Ge on Si's site with added H near the interface of nitrided SiO2 on the polar faces of 4H-SiC (3.2 Å into the 4H-SiC from interface 1, the Si face, (0001), of 4H-SiC against nitrided SiO2) was studied in HSE (remark: one site in one model; shallow levels aren't counted), where its favored charge state with the Fermi energy at the 4H-SiC VBM equals 1 e and its lowest-formation-energy charge state at the 4H-SiC conduction band minimum equals -1 e. Within HSE, N on O's site next to Ta on Zr's site in monoclinic ZrO2 (P21/c) (charge -1, spin 1/2, on the O site with 4 Zr at a mean 2.21 Å, about C1 symmetry, nucleus: Ta with 6 O at 2.06 to 2.26 Å and 1 N at 2.11 Å, part of the defect and with the most spin) (remark: transition-metal guests' couplings missed their lab check; much of the isotropic part may be the PAW potential's error; the PAW potential made test molecules' isotropic parts too large; the orbital term is left out, and may be large; the isotropic part lacks core polarization; in a test radical the isotropic part was over 25% off the all-electron value) is found to have an A<sub>iso</sub>(¹⁸¹Ta) of -381 MHz. Within harmonic transition-state theory on RPBE//rev-vdW-DF2, the reaction CH3CH(CH3)CH3* → CH3CH(CH2)CH3* + H* on Al-terminated NiAl(100) (remark: the reactant is unbound in this method, so this means little) is found to have a log10(k<sub>1</sub>/s⁻¹), forward step, T = 200 °C of 0.8, a log10(k<sub>1</sub>/s⁻¹), forward step, T = 300 °C of 2.8 and a log10(k<sub>1</sub>/s⁻¹), forward step, T = 400 °C of 4.2. Within r²SCAN+rVV10, single Cs atom on free-standing monolayer 1H-MoSe<sub>2</sub> with a V_MoSe3 vacancy complex (one Mo and three neighbouring Se, cut from the upper face) (where the adatom comes to rest from above, 2D periodic sheet model with 77 atoms) is found to have an absolute HOMO level on the vacuum scale, atom side of -4.36 eV and an absolute LUMO level on the vacuum scale, atom side of -3.85 eV. Within HSE06-D3(BJ)//r²SCAN+rVV10, the reaction Mg-O-H* + TiCl4 → Mg-O-TiCl3* + HCl (next cycle's ligand exchange; following O-H* + MgCp2 → O-Mg(C5H5)* + CpH and then O-Mg(C5H5)* + H2O → O-Mg(OH)* + CpH; the grafted Mg is bonded to two O and one OH of the surface) on α-cristobalite SiO2(101) with 4.9 single silanols per nm² (1.63 nm² cell) (remark: not checked against measurements; includes a rearrangement of the surface; other bonds change too; the reference surface relaxed to a lower form; the starting fragment isn't quite the equation's) is found to have an adsorption energy prior to reaction (negative values indicate binding) of -1.45 eV. Within LAK + Boltzmann transport with a constant mean free path, Co<sub>2</sub>PdTa<sub>4</sub>Se<sub>12</sub> (C2/m) (DFT-r2SCAN optimised structure, b<sub>0</sub> < a<sub>0</sub> < c<sub>0</sub>) (remark: the same calculation in r2SCAN missed its lab check; without dispersion, so weakly bound layers or chains may lie too far apart; its Fermi surface is small, so slight doping could change this greatly; may not be converged; so anisotropic that a polycrystal's value can lie far from the mean; numerically unsure, as it hardly conducts in one direction) is found to have a single-band carrier concentration at 295 K from the absolute value of the mean R<sub>H</sub> of 0.0565 ×10²² cm⁻³. Within r²SCAN+rVV10, the reaction Ni* + 2 Cl* + H(Me2amd)(g) → NiCl(Me2amd)(g) + HCl(g) (Me2amd = N,N'-dimethylacetamidinate) at the added Ni atom (originally bonded to 4 Cl) on NiCl<sub>2</sub>(10-14) with a single extra NiCl<sub>2</sub> formula unit (A = 1.44 nm² per surface cell) (remark: this method missed its lab check on which materials etch) is found to have an overall energy of reaction per atom etched of 1.53 eV. The etch step (*Si)(*SiF)2SiF + HCl(g) → (*Si)(*SiF)SiClF + *SiHF (HCl breaking the Si-Si chain bond) on slab of Si(110) whose top-layer atoms are each capped with one F (1.25 nm² slab model) was studied in r²SCAN+rVV10, where its Si–Cl distance of the newly created bond at the product geometry equals 2.06 Å and its Si–H distance of the newly created bond at the product geometry equals 1.51 Å. Al(N(CH<sub>3</sub>)<sub>2</sub>)2Cp adsorbed on Al-terminated Ni<sub>2</sub>Al<sub>3</sub>(10-11) was studied in rev-vdW-DF2 (remark: an adsorbate's ring lies on the surface, and has nearly left its metal), where its ΔZPE_ads equals 0.03 eV, its ΔWF on adsorption, 1.93 nm² per adsorbate equals -0.65 eV and its maximum harmonic vibrational wavenumber of the adsorbate equals 3087 cm⁻¹. Within HSE06//r²SCAN+rVV10, the removal of one surface atom as CCl2(g) on bare 2×1-reconstructed diamond(100), dimers symmetric, following chlorine adsorption to 11.9 × 10¹⁴ cm⁻² (A = 1.01 nm² per surface cell) (remark: not checked against measurements; an upper bound; r2SCAN+rVV10's magnetism here may be an artefact) is found to have a minimum removal energy over the sites sampled, any ligands coming from the surface of 4.78 eV. Within r²SCAN, a defect pair of a tellurium-on-arsenic substitution and a missing gallium atom in CuAu-I ordered In<sub>0.5</sub>Ga<sub>0.5</sub>As (P-4m2) (q = -2, mostly random alloy modeled by alternating In/Ga (001) layers) (remark: such values missed their lab check, which had only other elements; one k-point can split like atoms by about 0.3 eV) is found to have a ΔE<sub>B</sub>(Ga 2p) w.r.t. perfect bulk (initial-state approx., 1 atom, 3.4 Å from defect center) of -0.27 eV, an initial-state In 3d core-level shift (CLS) in binding energy vs. pristine bulk, mean over 2 atoms 3.4 Å from the defect centre of -0.22 eV, an initial-state In 3d core-level shift (CLS) in binding energy vs. pristine bulk, mean over 2 atoms 4.2 Å from the defect centre of -0.51 eV, an initial-state Ga 2p core-level shift (CLS) in binding energy vs. pristine bulk, mean over 2 atoms 4.3 Å from the defect centre of -0.61 eV, an initial-state In 3d core-level shift (CLS) in binding energy vs. pristine bulk, mean over 2 atoms 4.3 Å from the defect centre of -0.52 eV and an initial-state In 3d core-level shift (CLS) in binding energy vs. pristine bulk, mean over 2 atoms 5.0 Å from the defect centre of -0.56 eV. Within ωB97M-V//ωB97X-D3(BJ), the homogeneous gas-phase protolytic reaction between TaI<sub>5</sub> and CH<sub>3</sub>SH producing Ta(CH<sub>3</sub>S)I<sub>4</sub> and HI (remark: this method missed its lab check on activation energies) is found to have a 298 K activation enthalpy for the singlet channel measured from the separated-reactant asymptote of 21.0 kJ mol⁻¹. Within optB88-vdW on rev-vdW-DF2 geometries, an ordered monolayer of the thiol C6HF5S (R-SH → RS* + ½ H2, R = pentafluorophenyl) on bare (110)-oriented molybdenum surface (remark: not checked against measurements; a small difference, which magnifies errors) is found to have a ΔE per added molecule (3.58 → 4.09 molecules/nm², ΔE < 0 favorable) of -2.7 eV. Within PBE0-D3(BJ)//ωB97X-D3(BJ), the gas-phase protolysis PtF6 + HCl → PtClF5 + HF (remark: the same calculation in ωB97M-V missed its lab check on activation energies; strong spin-orbit coupling is left out) is found to have a relative enthalpy of the triplet transition state for step 2 of 2 at 298 K (separated reactants = 0) of 5.4 kJ mol⁻¹. Within HSE06 on r²SCAN geometries, an O atom (bonded to 1 Ga and 2 Zn; 2.94 Å from the defect) at interstitial H (charge +1; as a hydroxyl; nearest metals Zn at 2.5 Å, Zn at 2.5 Å, Zn at 2.6 Å, Ga at 3.1 Å and In at 3.6 Å) in amorphous In-Ga-Zn oxide (In:Ga:Zn = 1:3:6) (remark: such values missed their lab check; a learned potential made the glass; includes a lasting rearrangement of the glass) is found to have a C_Q (e²qQ/h) of ¹⁷O of 4.64 MHz. The etch step (*Ge)GeF3 + Br(g) → *Ge• + GeBrF3(g) (Br• breaking the last Ge-Ge back bond; once the site has reacted with 2 F2) on Ge(100) 2×1 with both atoms of every dimer bearing one F (A = 1.28 nm² per surface cell) was studied in HSE06-D3(BJ)//r²SCAN+rVV10 (remark: not checked against measurements; other bonds change too), where its desorption energy of the product molecule equals 0.65 eV. Within r²SCAN-D4/SMD//B3LYP-D4, the aqueous cleavage of the Si-Ge bond of Si(OH)-Ge at a corner of a ten-atom cage cut from silicon and capped with H, as on a (111) face, with Si elsewhere (a cluster model of SiGe) by F⁻ (3 further explicit waters, etchant at 1 mol/L, associative path) (remark: this method missed its lab check; the change with temperature is unreliable; ωB97M-V's barriers for Ge and SiGe are far above those from measured etch rates) is found to have a log10 k (Eyring, per bond, k in s⁻¹, 80 °C, 1 M etchant) of 5.2. A surface Ru atom (bonded to 3 H and 9 Ru, and to N of the adsorbate; 0.2 Å above the adsorbate-free surface's top heavy atom) beside intact adsorbed (3-aminopropyl)triethoxysilane on H_fcc/Ru(0001) at θ_H = 1 (coverage 0.63 × 10¹⁴ cm⁻²) was studied in RPBE ΔSCF on r²SCAN+rVV10 geometries (remark: its lab check passed, but had no case like this; at best metastable, as a reacted form is lower), where its Ru 3d5/2 core-level binding energy relative to E<sub>F</sub> (calibrated against one experimental peak) equals 279.99 eV and its Ru 3d5/2 BE shift from the substrate signal equals -0.01 eV. Within DD-PBE0, hydrogen-occupied oxygen vacancy (one H) in a-In-Ga-Sn-O, metal atomic ratio In:Ga:Sn = 4:1:1 (E<sub>F</sub> = E<sub>C</sub>, 11 sampled sites capable of trapping electrons) (remark: a learned potential made the glass; not checked against measurements) is found to have a proportion of sites with equilibrium charge state +1 of 100 %. Within r²SCAN+rVV10, the band of the Si-N stretch of NH2 bonded to Si (mixed with the motion of the slab's own bonds; one mode per cell) at the reacting site after the step N-H* + SiMe3(NMe2) → N-SiMe3* + HNMe2 on β-phase Si<sub>3</sub>N<sub>4</sub> (10-10) surface with areal densities of 4.5 NH<sub>2</sub>/nm² and 4.5 NH/nm² (A<sub>cell</sub> = 1.3 nm²) (remark: not checked against measurements; the product may have lower forms) is found to have an infrared band strength per cell for out-of-plane polarisation of 9.0 km/mol. Within TASK, an O vacancy near the interface of amorphous La2O3 on amorphous SiO2 (2.4 Å into the amorphous La2O3 from interface 1, at a site bonded to 3 La) (remark: one site in one model; the same calculation in HSE06 missed its lab check) is found to have an ε(+1/0) − E<sub>VBM</sub>, a-La<sub>2</sub>O<sub>3</sub> of 3.76 eV. A defect pair of a tin-on-hafnium substitution and interstitial nitrogen in monoclinic HfO<sub>2</sub> (charge +2, spin 1/2, about C1 symmetry, nucleus: Hf with 7 O at 2.02 to 2.26 Å and 1 N at 2.94 Å, 2.94 Å from the atom with the most spin) was studied in r²SCAN on HSE06 geometries, where its spin density integrated over the atom's Voronoi cell equals 0.007 electrons. Within DD-PBE0 on HSE06 geometries, a defect pair of a lithium-on-aluminum substitution and a magnesium-on-aluminum substitution in wurtzite AlN (charge -1, spin 1, about Cs symmetry, nucleus: N with 2 Al at 1.85 Å, 1 Mg at 2.02 Å and 1 Li at 2.15 Å, with the most spin) is found to have an isotropic ¹⁴N hfcc of 9.17 MHz, a ¹⁴N anisotropic hyperfine constant b (A∥ = a + 2b) of 17.3 MHz, a ¹⁴N nuclear quadrupole coupling constant of 5.94 MHz and a spin density integrated over the atom's Voronoi cell of 0.763 electrons. A defect pair of a lanthanum-on-aluminum substitution and interstitial copper in alpha-Al<sub>2</sub>O<sub>3</sub> (R-3c) (charge +3, spin 1, about C1 symmetry, nucleus: Cu with 6 O at 1.87 to 1.93 Å and 1 Al at 2.27 Å, part of the defect and with the most spin) was studied in PBEsol on HSE06 geometries, where its spin density integrated over the atom's Voronoi cell equals 0.868 electrons.